Calculated properties

Within transition-state theory on r2SCAN+rVV10 (no better than guessing on published processes), the initial uptake of (cyclopentadienyl)tris(dimethylamido)hafnium after the inhibitor thiophene (100 Pa; a layer with a one-molecule gap in each cell wherever it stays) on bare Ru(0001) vs. a-HfO$_{2}$ (6.7 OH/nm²) (at 10 Pa precursor) (remark: this method missed its lab check on sticking probabilities; first steps on ideal surfaces, not a film's selectivity; one patch of a glass that a learned potential made; this approach missed its lab check on selectivity; uptake on Ru(0001) may be too high) is found to have a log10 of the Ru(0001)/HfO$_{2}$ uptake rate ratio at 150 °C of 0.0, a log10 of the Ru(0001)/HfO$_{2}$ uptake rate ratio at 250 °C of -1.0 and a log10 of the Ru(0001)/HfO$_{2}$ uptake rate ratio at 350 °C of -2.5.